When wurtzite Al$_{0.75}$Sc$_{0.25}$N alloyed with Y at 16.7% of the cation sites ((0001) film, +2% epitaxial strain, one Al$_{28}$Sc$_{12}$Y$_8$N$_{48}$ SQS supercell, single-domain state) is calculated with r2SCAN+rVV10 (remark: not checked against measurements), the piezoelectric constant e33 is 3.08 C/m², the piezoelectric constant e31 is -0.71 C/m², the piezoelectric constant e15 is -0.17 C/m² and the piezoelectric constant e31,f of a clamped film is -2.98 C/m².
We ran harmonic transition-state theory on r2SCAN+rVV10//rev-vdW-DF2 on the reaction Ir(acac)(CO)* → Ir(acac)* + CO* on Al/Ir-terminated IrAl(110) (acac: acetylacetonate) (remark: the same calculation in rev-vdW-DF2 missed its lab check on barriers; the barrier may be far too high, as the path may not begin at the reactant's lowest pose) and found that its log10 of the forward rate constant in s⁻¹ (200 °C) is 5.0, its log10 of the forward rate constant in s⁻¹ (300 °C) is 6.7, its log10 of the forward rate constant in s⁻¹ (400 °C) is 7.9 and its log10 of the backward rate constant in s⁻¹ (300 °C, per site at unit coverages) is 6.8.
When a shorted capacitor of tetragonal (P4mm) BaTiO3 (001) between SrO-ended SrRuO3(001) electrodes (17 cation planes thick, ending in TiO2, cubic perovskite SrRuO3 strained to fit the film, abrupt single-domain model) is calculated with RPBE on r2SCAN+rVV10 geometries (remark: not checked against measurements; a band edge may be pinned at the Fermi level), the out-of-plane electric field in the film (negative if it opposes the polarization) is -2.0 MV/cm.
When the step in which adsorbed CCHCHCHC and adsorbed O react to give adsorbed CCHCHCC and adsorbed OH on Rh(211) is calculated with rev-vdW-DF2 (remark: this method missed its lab check), the activation barrier from the separately adsorbed reactants is 1.58 eV.
When a free-standing 0.75 nm thick (110) film of CoSi2 [Fm-3m] (4 atomic layers, with 5 O atoms/nm² adsorbed in an ordered layer on the top face, 300 K, current along [1-10]) is calculated with PBEsol on rescaled r2SCAN geometries (remark: not checked against measurements), the ballistic conductance per width (Fermi level shifted by -0.2 eV) is 6.84 G₀/nm, the ballistic conductance per width (Fermi level shifted by -0.1 eV) is 6.34 G₀/nm, the ballistic conductance per width (Fermi level shifted by +0.1 eV) is 6.36 G₀/nm and the ballistic conductance per width (Fermi level shifted by +0.2 eV) is 6.53 G₀/nm.
When SiN(CH$_3$)$_2$(ads) + H(ads) → HN(CH$_3$)$_2$(ads) + Si(ads) on Ni/Si-terminated NiSi(111) is calculated with RPBE//rev-vdW-DF2 (remark: the saddle is only one stage's, and another may be higher; a much lower path may exist; DFT didn't follow the whole path), the activation barrier from the separately adsorbed reactants is 1.80 eV.
When the recoil ejection of SiF2 from the surface of bare p(2×2) buckled-dimer (100) surface of silicon modified by adding 8.5 fluorine atoms per square nanometer (outward momentum normal to the surface imparted to the entire SiF$_2$ moiety, attached via 2 Si–Si bonds with its Si lying 1.49 Å beneath the topmost atom, 1.18 nm² simulation cell, 0 K) is calculated with r2SCAN (remark: Bader's method divides the host's own bonds unreliably), the Bader charge of the kicked Si (before the kick) is 1.54 e and the mean Bader charge of the Si bonded to it (before the kick) is 0.01 e.
When a C atom (in C5H4; bonded to H and 2 C, and to Ru of the surface; C-C 1.41 to 1.47 Å, C-surface Ru 2.46 Å; one of 2 alike) of the adsorbed product of the step C5H5* → C5H4* + H* (earlier: Cp is adsorbed alone) on bare Ru(0001) slab (0.99 nm⁻² coverage) is calculated with r2SCAN ΔSCF on r2SCAN+rVV10 geometries (remark: its lab check passed, but had no case like this; the product may have lower forms), the core-level C 1s binding energy (from the Fermi level, calibrated to one measured line) is 284.06 eV.
We ran ωB97M-V//r2SCAN+rVV10 on O$_3$ adsorbate on dimerized Si$_{0.5}$Ge$_{0.5}$(100), 2×1 reconstruction, every dimer atom carrying exactly one Cl (coverage 0.82 per nm², reacted: split into 2 × O (on Si) and O (on Ge and Si), 2 O-O bonds opened) (remark: not checked against measurements; one random arrangement of the alloy; other products may be lower) and found that its reactive adsorption energy from the gas (negative if exothermic) is -13.25 eV.
We ran PBEsol + transition-state theory with r2SCAN vibrations on Sc on Al's site paired with one Al vacancy in ScAl [Pm-3m] (remark: the same calculation in r2SCAN missed its lab check on diffusion in compounds) and found that its log10 of the defect's own diffusion coefficient in cm²/s at 300 °C is -16.3.
We ran r2SCAN on Pca2₁ Hf$_{0.5}$Zr$_{0.5}$O$_2$ with 6.25% Si on the cation sites (epitaxial constraint: polar phase (001), biaxial strain -2%, orientation of lowest energy for this phase, 1 SQS, Hf$_{15}$Zr$_{15}$Si$_2$O$_{64}$) (remark: not checked against measurements) and found that its shortest edge of the pseudocubic cell is 4.934 Å, its middle edge of the pseudocubic cell is 5.108 Å and its longest edge of the pseudocubic cell is 5.213 Å.
When an O atom (bonded to 3 Ga; 3.02 Å from the defect) at an O vacancy holding two H (charge 0; as two H on metals; the missing O was bonded to 3 Ga; nearest metals Ga at 1.7 Å, Ga at 1.9 Å, Ga at 2.1 Å, Ga at 2.9 Å and Ga at 3.2 Å) in amorphous Ga$_2$O$_3$ is calculated with LAK on r2SCAN geometries (remark: such values missed their lab check; a learned potential made the glass), the quadrupole coupling C_Q of ¹⁷O is 5.85 MHz.
When TiO$_2$ anatase (epitaxial (001) film, -3% in-plane biaxial strain, I41/amd symmetry) is calculated with HSE06 on r2SCAN+rVV10 geometries (remark: not checked against measurements), the computed band gap is 4.03 eV.
When the reaction [C4H8O]* + Mo(PhEt)2 → [C4H8O]Mo(PhEt)* + PhEt (Mo(PhEt)2 = bis(ethylbenzene)molybdenum) at a full inhibitor layer of butanal (bound by butanal → C4H8O*; 0.9 per nm²) on amorphous Si$_3$N$_4$ with surface densities of 4.3 NH$_2$ and 4.3 NH per nm² (1.16 nm² periodic slab model) is calculated with optB88-vdW//r2SCAN+rVV10 (remark: not checked against measurements; crowded by its periodic images; from a constrained structure, not a true saddle; its edge-sharing tetrahedra may be unusually reactive; one patch of a glass that a learned potential made; the slab has a lower form), the activation barrier (from the adsorbed state) is 2.06 eV.
We ran one-shot HSE06 on r2SCAN+rVV10 orbitals and geometries on a free-standing (110) slab of polar orthorhombic (Pca21) ZrO$_2$ with 8 cation layers (polar axis along c, 1 O per surface replaced by 2 F each, per 37 Å² cell) (remark: not checked against measurements) and found that its surface energy (mean of both faces, relative to the crystal and free HF and H2O at 0 K) is 0.23 J/m2, its energy relative to the bulk monoclinic (P21/c) phase and free HF and H2O at 0 K is 127.5 meV per cation, its energy of the crystal that it was cut from relative to the bulk monoclinic (P21/c) phase is 62.4 meV per cation, its energy change from the bare film (per O replaced by 2 F, taking up HF and giving off H2O, negative if favorable) is -3.032 eV and its change in ionisation energy from the bare film (from the bulk band edge, mean of both faces) is 2.11 eV.
When a stack of La-doped HfO2/SiO2 on Si(001) (interface 3, the second interface of SiO2 with HfO2) is calculated with TASK (remark: one small model of the interface; the same calculation in HSE06 missed its lab check), the valence band offset (VBM of amorphous SiO2 less that of amorphous HfO2) is -0.98 eV and the conduction band offset (CBM of amorphous HfO2 less that of amorphous SiO2) is -2.20 eV.
When the etch step (*Ge)3GeF + F2(g) → (*Ge)2GeF2 + *GeF (F2 breaking the Ge-Ge back bond) on slab of Ge(111) whose top-layer atoms are each capped with one H (lateral cell size: 1.25 nm²) is calculated with RPBE//r2SCAN+rVV10 (remark: not checked against measurements), the reaction energy (from the separated reactants to the product) is -4.69 eV.
When a Zn atom (bonded to 4 O; 3.40 Å from the defect) at an O vacancy holding one H (charge -1; as H on metal; the missing O was bonded to 2 In, 1 Ga and 1 Zn; nearest metals Zn at 1.6 Å, In at 2.0 Å, In at 2.7 Å, Ga at 3.3 Å and Zn at 3.4 Å) in InGaZnO$_4$ in a low-density amorphous state at 5.53 g/cm³ is calculated with LAK on r2SCAN geometries (remark: such values missed their lab check; a learned potential made the glass; metals trap two of the electrons, and in HSE06 such forms are almost never as stable as charge +1; includes a lasting rearrangement of the glass), the quadrupole coupling C_Q of ⁶⁷Zn is 10.9 MHz.
We ran ωB97M-V//ωB97X-D3(BJ) on the gas-phase ion-pair formation e⁻ + AlMe2(OSiH3) → AlMe2⁺ + SiH3O⁻ + e⁻ (remark: not checked against measurements) and found that its thermochemical threshold energy at 0 K is 8.78 eV.
When solid Co(cod)(C5H5) (P21/c molecular crystal with 4 formula units in the primitive unit cell) is calculated with r2SCAN+rVV10//rev-vdW-DF2 (remark: the same calculation in rev-vdW-DF2 missed its lab check on differences between like compounds), the static sublimation energy (no vibrations) is 110.3 kJ/mol and the sublimation enthalpy at 298 K is 104.6 kJ/mol.
We ran binary-encounter-Bethe (BEB) theory on Hartree-Fock orbitals with an ωB97M-V threshold on gaseous C4H2 (name: butadiyne) and found that its peak total electron-impact ionization cross section is 7.90 Å².
When Mn$_\text{Pt}$ in platinum is calculated with PBEsol (remark: this method missed its lab check), the relaxation volume is -1.9 Å³, the slope of the formation energy with tensile biaxial strain in the (111) plane is 27 meV/% and the slope of the formation energy with tensile strain under uniaxial stress along [100] is 6 meV/%.
We ran LDA on polar orthorhombic (Pca21) Hf0.5Zr0.5O2 ((001) film at -3% biaxial strain, one quasi-random Hf16Zr16O64 cell) (remark: not checked against measurements) and found that its mean static permittivity (at fixed strain) is 21.0, its static permittivity normal to the film (at fixed strain) is 22.3, its mean optical permittivity is 5.36, its static permittivity along the long axis a (at fixed strain) is 18.4, its static permittivity along b (at fixed strain) is 22.2 and its static permittivity along the polar axis c (at fixed strain) is 22.3.
When gaseous InCl(NH3) (name: amminechloroindium) is calculated with ωB97X-D3(BJ), the zero-point energy is 1.032 eV, the lowest harmonic wavenumber is 63 cm-1 and the highest harmonic wavenumber is 3632 cm-1.